DFT results

BaCoN (Pnma) / r²SCAN / shear modulus G: 23 GPa / E: 60 GPa
PtAg24Sn7 (Imm2) / r²SCAN / shear modulus G: 27 GPa / E: 74 GPa
TaNb2Au (Cmmm) / r²SCAN / shear modulus G: 59 GPa / E: 159 GPa
mitrofanovite Pt3Te4 (R-3m) / r2SCAN+D4 / shear modulus G: 34 GPa / E: 86 GPa
Ruddlesden-Popper Ba2PbO4 (I4/mmm) / r2SCAN+rVV10 / shear modulus G: 49 GPa / E: 126 GPa
Y2ScS3 (P-3m1) / r²SCAN / shear modulus G: 51 GPa / E: 131 GPa
ZrNiIr (Imma) / r²SCAN / shear modulus G: 97 GPa / E: 253 GPa
Bi24NbAs7S48 (P1) / r2SCAN+rVV10 / shear modulus G: 11 GPa / E: 29 GPa